## copper (Cu) in Fm-3m, periodically ordered alloy containing 1 Mg_Cu per 16 Cu lattice sites, neutral Cu15Mg cell of space group Im-3m, uniaxial tension along [110], other stress components relaxed
RPBE results
remark: not checked against measurements; earlier instabilities weren't tested
ideal tensile strength (first peak of the true stress): 3.82 GPa
engineering tensile strain at the peak stress: 7.5 %
change in the ideal tensile strength from the pure host's: -13.9 %